Computed values

Crystal, Symmetry, System, Functional, Remark, Result
aqueous-phase H2O2 oxidation of the Si(OH)3-SiH3 cluster model of Si at its Si-Si bond, -, "4 additional explicit water molecules, 1 M etchant, stepwise oxidation", LC-ωPBE-D3(BJ)/SMD//B3LYP-D4, this method missed its lab check; the change with temperature is unreliable, "log10 of the Eyring rate per bond in s⁻¹ (80 °C, 1 mol/L of etchant) -5.7"
AuAl2, Fm-3m, "O interstitial (O_i), at 1 bar O2, assuming no compound formation", PBEsol on rescaled r2SCAN geometries, "not checked against measurements; beyond the dilute limit, so only a formal value", log10 of the solubility in O atoms per host atom (100 °C) 18.4; log10 of the solubility in O atoms per host atom (400 °C) 8.6; log10 of the solubility in O atoms per host atom (800 °C) 4.2